We ran r2SCAN+rVV10 on the (001) surface of Rb2AgAsS4 (No. 2) (Ag-terminated, with 2 S beneath, from the bulk band edges) and found that its electron affinity χ is 2.79 eV.
When the (11-1) surface of KBiO2 (No. 15) (K-terminated, with O beneath, from the bulk band edges) is calculated with HSE06, the electron affinity χ is 1.30 eV.
When a disordered solid solution of Ge0.933Zn0.067Te (No. 160) is calculated with HSE06, the Ec(k ≈ (0.37, 0, 0.44)) − E_VBM is 1.11 eV and the gap from the valence-band maximum to the conduction-band edge at zone-boundary k = (0, 0, 1.5) is 1.25 eV.
When the (001) surface of Nb2O2F3 (No. 15) (F-terminated, with O beneath) is calculated with r²SCAN, the calculated E_gap at the surface is 0.00 eV.
When the (110) surface of SrCoZn2Ga (No. 123) (terminated by half a layer of Zn, with SrCoGa beneath) is calculated with r²SCAN, the mean in-plane tensile surface stress is 0.1 N/m.
When substitutional F on the Se site in molybdenum sulfide selenide (MoSeS) (No. 187) is calculated with r2SCAN+rVV10 with HSE06 band edges (remark: further charges may be stable), the number of unpaired electrons in the +1 charge state is 0.00 and the number of unpaired electrons in the 0 charge state is 1.
When substitutional S on the N site next to substitutional Sn on the Ga site in wurtzite gallium nitride is calculated with r²SCAN, the binding energy of the complex (S(N)^{+} + Sn(Ga)^{+} -> (S(N)–Sn(Ga))^{2+}, isolated defects minus complex) is -0.89 eV.
We ran r2SCAN with HSE06 band edges on MgO (Fm-3m) (remark: only lower bounds) and found that its p-type doping limit above the VBM is 0.11 eV and its EC − EF at the n-type dopability limit is 0.57 eV.
We ran r²SCAN on the (100) surface of AgBi3O6 (No. 10) (terminated by half a layer of O, with Bi beneath, from the bulk band edges) and found that its electron affinity χ is 4.83 eV.
We ran r2SCAN+rVV10 with HSE06 band edges on interstitial Li in rubidium hexachloroplatinate (Rb2PtCl6) (No. 225) (remark: further charges may be stable) and found that its ε(+/0) − Ev is 2.11 eV and its Ec − ε(+/0) is 1.04 eV.
When substitutional C on the As site in ordered BeSn0.5Ge0.5As2 (No. 82) (in the growth that favours it most) is calculated with r2SCAN with HSE06 band edges, the defect formation energy of the 0 charge state for EF at the valence band edge is 2.68 eV and the defect formation energy of the -1 charge state for EF at the valence band edge is 2.71 eV.
We ran HSE06 on the (100) surface of BaLaCuS3 (No. 62) (Ba-terminated, with S, LaS, Cu and S beneath, from the bulk band edges) and found that its electron affinity χ is 0.69 eV.
When interstitial Mo in sinoite (disilicon dinitride oxide) is calculated with r2SCAN with HSE06 band edges (remark: further charges may be stable), the zero-phonon line energy E_ZPL for capture of an electron by the defect with charge +2 is 3.49 eV, the Franck–Condon relaxation energy on electron trapping by the +2 charge state is 1.01 eV, the average phonon energy ⟨ħω⟩ for electron trapping at a defect of charge +2 is 66 meV, the lower limit on the Huang–Rhys factor for electron capture by a center of charge +2 is 15.4, the classical energy barrier to non-radiative electron capture by the defect in charge state +2 is 1.51 eV and the photoluminescence peak energy for radiative recombination of a conduction-band electron with the defect in charge state +2 is 2.47 eV.
We ran r2SCAN with HSE06 band edges on an O monovacancy in La6MoO12 (No. 148) (site 18f at 0.04 0.18 0.89, in the growth that favours it most) (remark: further charges may be stable) and found that its E_form (EF at midgap) is -0.67 eV.
When the (011) surface of Pb6O4(BO3)(NO3) (No. 59) (O-terminated, with O beneath, from the bulk band edges) is calculated with r2SCAN+rVV10, the ionization energy is 5.90 eV.
When the (101) surface of scheelite-type thorium germanate (O-terminated, with Ge beneath, from the bulk band edges) is calculated with HSE06, the ionization energy is 8.52 eV.